DFT results

compound	case	method	remark	result
polar orthorhombic (Pca21) ZrO₂ with Lu on 6.25% of the cation sites and Ta on 6.25% of the cation sites	stress-free, one SQS (Zr₂₈Lu₂Ta₂O₆₄), homogeneous switching, polar layers become spacers and spacers become polar	PBEsol	not checked against measurements	energy difference between the reversed and initial states at fixed dopant positions -1.2 meV per formula unit; Psp (half the switching charge along c) 54.4 μC/cm2
NaCl-type Ga₀.₇₅Sc₀.₂₅N with Al substituting 25% of the cations	σ = 0, single SQS configuration, Ga₂₄Sc₁₂Al₁₂N₄₈	r²SCAN+rVV10	-	effective coordination of N atoms 5.9; mean bond length of nitrogen atoms 2.117 Å
a-InGaZnO (In:Ga:Zn = 3:1:2)	O atom (bonded to 2 In and 2 Zn; 3.04 Å from the defect) at interstitial H (charge -1; as H on metal; nearest metals In at 1.8 Å, Zn at 1.8 Å, In at 2.8 Å, Zn at 2.8 Å and Zn at 3.0 Å)	r2SCAN	such values missed their lab check; a learned potential made the glass; usually not the lowest form at this charge; includes a lasting rearrangement of the glass	¹⁷O NMR quadrupolar coupling parameter C_Q -2.39 MHz; quadrupolar asymmetry 0.61
bare Pt(111) as against amorphous SiO₂ with 4.1 × 10¹⁴ OH/cm²	initial uptake of HfCl4 after the inhibitor acetic acid (100 Pa; a full layer wherever it stays), 10 Pa precursor partial pressure	transition-state theory on rev-vdW-DF2//r²SCAN+rVV10 (no better than guessing on published processes)	this method missed its lab check on sticking probabilities; first steps on ideal surfaces, not a film's selectivity; one patch of a glass that a learned potential made; the slab has a lower form; this approach missed its lab check on selectivity; uptake on Pt(111) is rough; uptake on SiO2 may be too low	log10 uptake rate on Pt(111) minus log10 uptake rate on SiO₂ at 150 °C 5.0
gas-phase reaction RuBr4 → RuBr3 + Br	-	a collision-limit estimate on r²SCAN-D4//PBE0-D3(BJ)	not checked against measurements	log10 of the upper limit to the high-pressure-limit rate constant (s⁻¹) at 200 °C -5.4; log10 of the upper limit to the high-pressure-limit rate constant (s⁻¹) at 300 °C -1.3; log10 of the upper limit to the high-pressure-limit rate constant (s⁻¹) at 400 °C 1.6
process IrFCl₃(g) + e⁻ → IrFCl₂(g) + Cl⁺(g) + 2e⁻	-	PBE0-D3(BJ)//ωB97X-D3(BJ)	not checked against measurements	thermodynamic threshold energy at 0 K 15.50 eV
gaseous nPrOH	name: 1-propanol	ωB97X-D3(BJ)	-	ZPE 2.978 eV
the reaction CO2* → CO* + O* on Si-terminated NbSi2(10-12)	-	RPBE//rev-vdW-DF2	not checked against measurements; the surface itself rearranges	reaction energy with each species adsorbed separately -1.53 eV
a-Ga₂O₃	Ga atom (bonded to 5 O at 1.85 to 2.02 Å) (the 2nd highest in coupling of 3 such), defect-free quenched configuration #2	LAK on r²SCAN geometries	such values missed their lab check; a learned potential made the glass	nuclear quadrupole coupling constant C_Q of ⁷¹Ga -12.6 MHz
Ti(C6H6)2 adsorbed on Si-terminated C54-TiSi2(111) precovered with 15.4 Si per nm²	1.82 nm² cell	r²SCAN+rVV10//rev-vdW-DF2	the same calculation in rev-vdW-DF2 missed its lab check on clean surfaces; the surface itself rearranges; the layer is metastable	E_ads (negative if bound) -1.67 eV; adsorption energy penalty vs. the clean surface (positive = weaker binding) -0.51 eV
amorphous TiO₂ surface with an OH density of 4.1 nm⁻²	reaction O-[C3H9Si]* + MoO2Cl2 → O-MoOCl2(O[C3H9Si])* at a full inhibitor layer of (dimethylamino)trimethylsilane (bound by SiMe3(NMe2) + H* → SiC3H9* + C2H7N; 3.4 per nm²), 1.46 nm² periodic slab, gas held at 10 Pa	transition-state theory on r²SCAN+rVV10	not checked against measurements; one patch of a glass that a learned potential made; the product can fall back, so it assumes a further step that takes 1 s; with estimated vibrations	log₁₀ of the net reaction rate per surface site (s⁻¹) at 250 °C, side reactions ignored -8.9; log₁₀ of the net reaction rate per surface site (s⁻¹) at 400 °C, side reactions ignored -9.6; log₁₀ of the net reaction rate per surface site (s⁻¹) at 550 °C, side reactions ignored -10.4
gaseous acetic acid (AcOH)	O atom (bonded to C), free gas-phase molecule	r²SCAN+rVV10	-	d_O-C 1.20 Å